[r2SCAN meta-GGA] Er5Ru2Zn2 (I4/mmm): calculated density = 10.11 g/cm^3, energy relative to competing phases = 49 meV per atom, density of states at the Fermi level = 0.70 per eV per atom
[G0W0 with the Bethe-Salpeter equation (from r2SCAN)] rhombohedral ordered Ba0.8Ca0.2S (R-3m, no. 166) (remark: estimated for the indirect exciton, with the direct one at 3.72 eV): calculated optical bandgap at the G0W0/BSE level = 3.44 eV
[r2SCAN meta-GGA] GdCrB4 (Cmmm): bulk modulus K = 198 GPa
[DD-RSH-CAM with spin-orbit coupling] orthorhombic ordered RaI0.5Br1.5 (Pmn2_1, no. 31): calculated energy band gap = 5.93 eV
[r2SCAN meta-GGA] orthorhombic Ba3AsI3 (Pmmm, no. 47): calculated density = 4.40 g/cm^3, energy relative to competing phases = 23 meV per atom, cohesive energy of the solid = 3.70 eV per atom
[r2SCAN meta-GGA] cubic EuS (europium(II) sulfide) (Pm-3m, no. 221): calculated density = 6.65 g/cm^3, energy relative to competing phases = 334 meV per atom, cohesive energy of the solid = 4.69 eV per atom, density of states at the Fermi level = 0.26 per eV per atom [measured: EuS (Fm-3m): cohesive energy 204.8 kcal/mol, or 4.44 eV per atom (298 K); EuS (cubic, Fm-3m): density 5.75 g/cm³ (theoretical density)]
[r2SCAN meta-GGA] tetragonal LaCu2Si2 (I4/mmm, no. 139): volume = 17.0 Å^3/atom
[r2SCAN meta-GGA] cubic BaLaMnFeO6 (F-43m, no. 216): net magnetization = 0.80 μB per atom
[r2SCAN+U] La2FeMoO8 (I-4): volume = 13.8 Å^3/atom
[GGA-PBE] orthorhombic ErWB2 (Pnma, no. 62): volume = 13.0 Å^3/atom
[r2SCAN with independent particles and HSE06's gap] monoclinic LiLuOF2 (P2_1/c, no. 14), gap: HSE06, wavelength: 589, thickness: 500: ion-clamped dielectric constant within the independent-particle approximation (IPA) = 2.74
[r2SCAN meta-GGA] rhombohedral Rb3CdAsBr2 (R3m, no. 160): formation enthalpy = -1.35 eV per atom